| formula | symmetry | system | theory | result |
|---|---|---|---|---|
| NiPt₂ | I4₁/amd | - | MS-B86bl | density of states within about 0.4 eV of the Fermi energy 1.200 states/eV per atom; DOS spin polarization near EF -37.12 %; largest on-site spin moment 0.944 μ_B |
| Cr4NiGaS8 | I-4m2 | Se substituting for S (next to 3 Cr and 1 Ni), 1 in 16 | DFT (PBEsol) | unit-cell parameter a 6.900 angstrom; lattice parameter c 9.762 angstrom; avg. dopant–NN distance (4 neighbors) 2.406 angstrom; change in cell volume per atom 1.162 % |
| La₂OSe₂ | Cmc2₁ | (110) face, thickness t = 4.0 Å | optPBE-vdW | EA 3.06 eV |
| Al₅Co₄Ir | Cmmm | - | r2SCAN+rVV10 | volume 11.7 Å³/atom |